First-principles data

compound  symmetry  case  theory  remark  result
Y-Ru compound Y₈Ru  P-62m, hexagonal  neutral B interstitial, calculated in a cell of 27 atoms  SCAN+rVV10  -  density of states within about 0.4 eV of the Fermi level 1.180 states/eV per atom
Pd2AuSi4  R-3m  Ge substituting for Si (7-fold site), 1 in 28  r2SCAN+SOC  -  density of states within about 0.4 eV of the Fermi level 0.290 states/eV per atom
ordered Hf₀.₃₇₅Zr₀.₃₇₅Ti₀.₂₅N  Cm, monoclinic  -  HSEsol  -  density of states within about 0.4 eV of the Fermi level 0.301 states/eV per atom
C54-titanium disilicide  -  -  PBEsol  -  density of states within about 0.4 eV of the Fermi level 0.360 states/eV per atom
ordered Hf₀.₅Zr₁.₅VN₃  P-1, triclinic  neutral Zr monovacancy (site 2 of 2), calculated in a cell of 24 atoms  PBEsol  doubtful: it relaxed to a cell whose proportions differ from the given one's by over 8%  density of states within about 0.4 eV of the Fermi level 0.330 states/eV per atom; spin polarisation near the Fermi level 4.89 %; net spin moment of the cell 0.595 μB; largest spin moment on one atom 0.670 μB
Sr2Ir2GaSi  P4mm  neutral Ir vacancy, 24-atom cell  PBEsol  -  density of states within about 0.4 eV of the Fermi level 0.515 states/eV per atom
Ba-Ir-Rh-Cu compound BaIrRhCu  R3m, rhombohedral  -  r²SCAN  -  density of states within about 0.4 eV of the Fermi level 0.595 states/eV per atom; spin polarisation near the Fermi level -39.54 %; largest spin moment on one atom 0.588 μB
1T-niobium(IV) sulfide  -  -  optB88-vdW  -  density of states within about 0.4 eV of the Fermi level 0.537 states/eV per atom
half-Heusler MgNiSb  F-43m  Ag substituting for Mg, 1 in 8  r²SCAN  -  density of states within about 0.4 eV of the Fermi level 0.479 states/eV per atom
MoV₄SSe₉  R3m, rhombohedral  -  LDA  -  density of states within about 0.4 eV of the Fermi level 0.395 states/eV per atom; spin polarisation near the Fermi level -24.46 %; largest spin moment on one atom 1.115 μB
dizirconium silicide  I4/mcm, tetragonal  Sn substitutional on Zr, 1 of 16 replaced  r²SCAN  -  density of states within about 0.4 eV of the Fermi level 0.525 states/eV per atom
B2 PdAl  Pm-3m  Mo substituting for Pd, 1 in 16  AM05  -  density of states within about 0.4 eV of the Fermi level 0.365 states/eV per atom
Ni5GeAs  P4/mmm  neutral As interstitial, 28-atom cell  PBEsol  -  density of states within about 0.4 eV of the Fermi level 0.636 states/eV per atom
LaFe2AsN  Cmcm  -  SCAN  -  density of states within about 0.4 eV of the Fermi level 0.655 states/eV per atom
Sr-Ag-Al compound SrAg₃Al₂  P6/mmm, hexagonal  Pd substitutional on Ag, 1 of 18 replaced  PBEsol  -  density of states within about 0.4 eV of the Fermi level 0.455 states/eV per atom
titanium gallium carbide Ti₃GaC  C2/m, monoclinic  Mg substitutional on Ti (next to 1 C), 1 of 18 replaced  PBEsol  -  density of states within about 0.4 eV of the Fermi level 0.737 states/eV per atom
Ca-Pt-Al compound Ca₂PtAl₃  P6₃/mmc, hexagonal  neutral antisite Al on the Pt sublattice, calculated in a cell of 36 atoms  PBEsol  -  density of states within about 0.4 eV of the Fermi level 0.370 states/eV per atom
ordered BaMg₂In₀.₅Ga₁.₅  P-4m2, tetragonal  Li substitutional on Mg (site 2 of 3), 1 of 16 replaced  HSE12s  -  density of states within about 0.4 eV of the Fermi level 0.563 states/eV per atom
La2Pd4Pt2Ga  C2/m  -  PBEsol  -  density of states within about 0.4 eV of the Fermi level 0.360 states/eV per atom; energy of mixing from La2Pt6Ga and La2Pd6Ga in the C2/m structure -12.89 meV/atom
Ni2Ag2In5Bi  P3m1  -  r2SCAN+SOC  -  density of states within about 0.4 eV of the Fermi level 0.405 states/eV per atom
Ta2W2S3Se5  P3m1  neutral Se-on-W antisite (site 1 of 2), 48-atom cell  rVV10  -  density of states within about 0.4 eV of the Fermi level 0.438 states/eV per atom
SnSiTe₃  P-31m, trigonal  -  HSE06  -  density of states within about 0.4 eV of the Fermi level 0.291 states/eV per atom
Ni5InP  P4/mmm  As substituting for P, 1 in 4  r²SCAN  doubtful: the average over energy may be far from the value at the Fermi level itself, and can even change the other way  density of states within about 0.4 eV of the Fermi level 0.397 states/eV per atom
Fe-Co-Ni compound Fe₅Co₂Ni  Pm, monoclinic  neutral Co monovacancy (8-fold site), calculated in a cell of 32 atoms  r²SCAN  -  density of states within about 0.4 eV of the Fermi level 0.604 states/eV per atom; spin polarisation near the Fermi level -57.89 %; net spin moment of the cell 71.34 μB; largest spin moment on one atom 2.985 μB